Simulation summary

Task: estimate the ωB97M-V//ωB97X-D3(BJ) (ωB97X-V for some structures) result for the metathesis reaction WBr5(g) + SiH3N(CH3)2(g) → W(N(CH3)2)Br4(g) + SiH3Br(g).
Answer: Eckart transmission coefficient for the highest-energy transition state at 100 °C 1, Eckart transmission coefficient for the highest-energy transition state at 200 °C 1, Eckart transmission coefficient for the highest-energy transition state at 300 °C 1 and Eckart transmission coefficient for the highest-energy transition state at 400 °C 1

Task: estimate the ωB97M-V//ωB97X-D3(BJ) result for the gas-phase protolysis Ga(CH3)(OH)2 + H2O → Ga(OH)3 + CH4.
Answer: Eckart transmission coefficient for the highest-energy transition state at 100 °C 4.9, Eckart transmission coefficient for the highest-energy transition state at 200 °C 2.4, Eckart transmission coefficient for the highest-energy transition state at 300 °C 1.8 and Eckart transmission coefficient for the highest-energy transition state at 400 °C 1.5

Q: What does ωB97M-V//ωB97X-D3(BJ) give for the gas-phase oxidative addition PtCl2(CO) + HBr → PtHBrCl2(CO)?
A: The Eckart transmission coefficient for the highest-energy transition state at 100 °C is 1, the Eckart transmission coefficient for the highest-energy transition state at 200 °C is 1, the Eckart transmission coefficient for the highest-energy transition state at 300 °C is 1 and the Eckart transmission coefficient for the highest-energy transition state at 400 °C is 1.

Q: What does ωB97M-V//ωB97X-D3(BJ) give for the gas-phase protolysis Zn(C2H5)(OH) + H2O → Zn(OH)2 + C2H6?
A: The Eckart transmission coefficient for the highest-energy transition state at 100 °C is 5.2, the Eckart transmission coefficient for the highest-energy transition state at 200 °C is 2.5, the Eckart transmission coefficient for the highest-energy transition state at 300 °C is 1.8 and the Eckart transmission coefficient for the highest-energy transition state at 400 °C is 1.5.

Q: What does ωB97M-V//ωB97X-D3(BJ) give for the vapor-phase conversion of ReCl5 and CH3 into ReCl4 and CH3Cl by an abstraction mechanism?
A: The Eckart transmission coefficient for the highest-energy transition state at 100 °C is 1.1, the Eckart transmission coefficient for the highest-energy transition state at 200 °C is 1, the Eckart transmission coefficient for the highest-energy transition state at 300 °C is 1 and the Eckart transmission coefficient for the highest-energy transition state at 400 °C is 1.

Task: estimate the ωB97M-V//ωB97X-D3(BJ) result for the gas-phase protolysis Pt(NH2)2F4 + NH3 → Pt(NH2)3F3 + HF.
Answer: Eckart transmission coefficient for the highest-energy transition state at 100 °C 1.2, Eckart transmission coefficient for the highest-energy transition state at 200 °C 1.1, Eckart transmission coefficient for the highest-energy transition state at 300 °C 1.1 and Eckart transmission coefficient for the highest-energy transition state at 400 °C 1.1

Q: What does ωB97M-V//ωB97X-D3(BJ) give for the gas-phase protolysis TiCl3F + HCl → TiCl4 + HF?
A: The Eckart transmission coefficient for the highest-energy transition state at 100 °C is 1.2, the Eckart transmission coefficient for the highest-energy transition state at 200 °C is 1.1, the Eckart transmission coefficient for the highest-energy transition state at 300 °C is 1.1 and the Eckart transmission coefficient for the highest-energy transition state at 400 °C is 1.1.

Q: What does ωB97M-V//ωB97X-D3(BJ) give for the homogeneous gas reaction in which Co(CH2CHCH2)(CO)3 and SiCl4 swap ligands to yield CoCl(CO)3 and SiCl3CH2CHCH2?
A: The triplet-path quantum tunneling correction factor (Eckart method, highest TS, T = 100 °C) is 1, the triplet-path quantum tunneling correction factor (Eckart method, highest TS, T = 200 °C) is 1, the triplet-path quantum tunneling correction factor (Eckart method, highest TS, T = 300 °C) is 1 and the triplet-path quantum tunneling correction factor (Eckart method, highest TS, T = 400 °C) is 1.

Task: estimate the ωB97M-V//ωB97X-D3(BJ) result for the gas-phase silylation Sn(N(CH3)2)4 + SiH4 → Sn(N(CH3)2)3(SiH3) + HN(CH3)2.
Answer: Eckart transmission coefficient for the highest-energy transition state at 100 °C 1, Eckart transmission coefficient for the highest-energy transition state at 200 °C 1, Eckart transmission coefficient for the highest-energy transition state at 300 °C 1 and Eckart transmission coefficient for the highest-energy transition state at 400 °C 1

Task: estimate the ωB97M-V//ωB97X-D3(BJ) result for the gas-phase protolysis MoCp2Cl2 + N2H4 → Mo(NH2NH)CpCl2 + CpH.
Answer: triplet-path quantum tunneling correction factor (Eckart method, highest TS, T = 100 °C) 4, triplet-path quantum tunneling correction factor (Eckart method, highest TS, T = 200 °C) 2.2, triplet-path quantum tunneling correction factor (Eckart method, highest TS, T = 300 °C) 1.7 and triplet-path quantum tunneling correction factor (Eckart method, highest TS, T = 400 °C) 1.5

Q: What does ωB97M-V//ωB97X-D3(BJ) (ωB97X-V for some structures) give for the gas-phase protolysis RuO(NH2)2F2 + NH3 → RuO(NH2)3F + HF?
A: The Eckart transmission coefficient for the highest-energy transition state at 100 °C is 1.2, the Eckart transmission coefficient for the highest-energy transition state at 200 °C is 1.1, the Eckart transmission coefficient for the highest-energy transition state at 300 °C is 1.1 and the Eckart transmission coefficient for the highest-energy transition state at 400 °C is 1.1.

Q: What does ωB97M-V//ωB97X-D3(BJ) give for the homogeneous gas reaction in which Co(CH2CHCH2)(CO)3 and TiCl4 swap ligands to yield CoCl(CO)3 and Ti(CH2CHCH2)Cl3?
A: The triplet-path quantum tunneling correction factor (Eckart method, highest TS, T = 100 °C) is 1, the triplet-path quantum tunneling correction factor (Eckart method, highest TS, T = 200 °C) is 1, the triplet-path quantum tunneling correction factor (Eckart method, highest TS, T = 300 °C) is 1 and the triplet-path quantum tunneling correction factor (Eckart method, highest TS, T = 400 °C) is 1.